Ag-for-Cu substitution at the (211) twin boundary in θ-CuAl2, 2.71 solute atoms per nm²
functional: DFT-r2SCAN
remark: may include another fault beside the boundary
shortest silver-copper distance: 2.48 Å
shortest silver-aluminum distance: 2.63 Å
Bader charge qB of the Ag impurity: -1.50 e
Δδn (normal expansion, relative to clean GB): 0.18 Å